TaNb5N6 in Pmm2 by MACE-MPA-0 (machine-learned potential) -> G$_{H}$ 175.6 GPa, VRH-averaged elastic modulus E 460.6 GPa
TiZrN$_{2}$Cl$_{2}$ in Pmm2, #25, two-dimensional structure, 1 layer by PBE+D3(BJ) (remark: doubtful) -> E$_{vac}$ − E$_{CBM}$ 5.21 eV
GeSi$_{5}$ in P3m1, #156, neutral germanium interstitial, 36-atom cell, Ge-rich by PBE -> formation energy 3.12 eV
rock-salt ScSe in Fm-3m, (001) surface, 8.1 Å film by PBE -> work function Φ 2.95 eV
Sn3Si5 in R3m, neutral Si vacancy (site 5 of 5), 32-atom cell by r2SCAN+rVV10 -> N(E) within ~0.4 eV of E$_{F}$ 0.151 states/eV per atom
AsPTe3 in C2/m, sheet, 2 layers by r2SCAN+D3(BJ) -> CBM effective mass 0.09 m_0
InSbTe$_{3}$, chlorine-on-tellurium substitution (next to 3 In and 3 Sb) in a sheet, 1 in 12 by PBE -> ΔE$_{sub}$ -0.94 eV
Mg4Se3Te in Cm, neutral Se-on-Mg antisite (site 2 of 4), 32-atom cell, from the pure elements by PBEsol -> formation energy 3.43 eV
TaMoS4 in Cm by rev-vdW-DF2 -> calculated band-gap energy 0.00 eV
BiTiO3 in R-3c by optB86b-vdW -> calculated band-gap energy 0.00 eV
TiZnAs$_{2}$S$_{8}$ in C2, #5, two-dimensional structure, 1 layer by rev-vdW-DF2 -> cleaving energy 0.28 J/m^2
C54 TiSi$_{2}$(001) surface in Fddd, #70, 8.6 Å film by PBEsol -> work function Φ 3.55 eV; vs lab value: TiSi2 (Fddd): work function = 3.95 eV